{"compound": "AlBAs2", "space_group": "P-4m2", "system": "-0.5% uniaxial strain along [100]", "method": "HSE06@PBE", "theoretical smallest direct gap [eV]": 1.335}